DFT results

Within r2SCAN+rVV10, Cs4Sn3Br10 [I4/mmm] is found to have a V/N of 39.9 A^3/atom.

BiCuF5 [C2/c] was studied in r2SCAN, where its V/N equals 15.4 A^3/atom.

Ag3TeI [R3] was studied in r2SCAN+rVV10, where its V/N equals 26.2 A^3/atom.

Ti3Mo2Pd [P4/mmm] was studied in r2SCAN, where its V/N equals 15.7 A^3/atom.

Within r2SCAN, Pa2AgAl3 [P63/mmc] is found to have a V/N of 19.9 A^3/atom.

Within r2SCAN, Ca3PdCu [P21/m] is found to have a V/N of 25.9 A^3/atom.

Within r2SCAN+rVV10, Fr2TlBr4 [I4/mmm] is found to have a V/N of 42.2 A^3/atom.

Cs3RbTl2I6 [C2/m] was studied in r2SCAN+rVV10, where its V/N equals 49.9 A^3/atom.

Within r2SCAN, Au5AlBi [P4/mmm] is found to have a V/N of 20.0 A^3/atom.

Within r2SCAN, ScZn2 [P63/mmc] is found to have a V/N of 16.5 A^3/atom.

Within r2SCAN+rVV10, Cs3Pm2TbSe6 [C2/m] is found to have a V/N of 33.1 A^3/atom.

CuInI4 [I-4] was studied in r2SCAN+rVV10, where its V/N equals 37.3 A^3/atom.

La12In3Al [P4/mmm] was studied in r2SCAN, where its V/N equals 32.3 A^3/atom.

Within r2SCAN, ZrNbV2Ge2 [P4mm] is found to have a V/N of 16.1 A^3/atom.

Sr4RhH7 [C2/m] was studied in r2SCAN, where its V/N equals 17.1 A^3/atom.

Sc4ZnC2Bi [P-6m2] was studied in r2SCAN, where its V/N equals 17.9 A^3/atom.